Calculated properties

Ga5BAs6 in Pmm2, Se substituting for As (site 4 of 4), 1 in 12
functional: DFT-PBEsol
substitutional energy: 0.16 eV